Zr2Co in I4/mcm, (211) surface
functional: r2SCAN meta-GGA
specific surface energy: 1.86 J/m²

antiperovskite Er3TlC(310) in #221
functional: DFT (PBEsol)
specific surface energy: 1.59 J/m²

AuTe2I in #51
functional: r2SCAN+rVV10
net magnetization: 0.00 μB per atom

Hf2Te3 in #194
functional: r2SCAN+rVV10
elastic shear modulus: 20 GPa
E-modulus: 50 GPa